Calculated properties

r2SCAN predicts that substitutionally W-doped MgZnO2 (Pmc21, 6.25% of Zn sites, 1.3×10²¹ cm⁻³) (ordered alloy, periodic array of neutral dopants, at the undoped r2SCAN lattice, site symmetry 1, no spin-orbit coupling) (remark: not checked against measurements; another form is close in energy, and other methods may prefer it) has a theoretical mean energy of the second-lowest majority-spin impurity band in the gap above the valence band edge of 2.44 eV, a theoretical bottom of the second-lowest majority-spin impurity band in the gap above the valence band edge of 2.43 eV, a theoretical E_top − E_VBM of the second-lowest majority-spin impurity band in the gap of 2.46 eV, an occupation of the second majority-spin in-gap impurity band counted up from the lowest of 100 %, a W character of the second-lowest majority-spin impurity band in the band gap of 67 % and a proportion of the second-lowest in-gap impurity band localised on the neighbours of W (majority spin) of 16 %.
LAK on r2SCAN geometries gives β-Ga2O3 (C2/m) with V on 4.17% of the Ga sites (1.6×10²¹ cm⁻³) (periodic array of neutral dopants, site beside 6 O, at the undoped r2SCAN lattice, site symmetry m, no spin-orbit coupling) (remark: not checked against measurements) a theoretical mean energy of the second-lowest majority-spin impurity band in the gap above the valence band edge of 2.25 eV, a theoretical bottom of the second-lowest majority-spin impurity band in the gap above the valence band edge of 2.23 eV, a theoretical E_top − E_VBM of the second-lowest majority-spin impurity band in the gap of 2.28 eV, an occupation of the second majority-spin in-gap impurity band counted up from the lowest of 100 %, a V character of the second-lowest majority-spin impurity band in the band gap of 85 % and a proportion of the second-lowest in-gap impurity band localised on the neighbours of V (majority spin) of 10 %.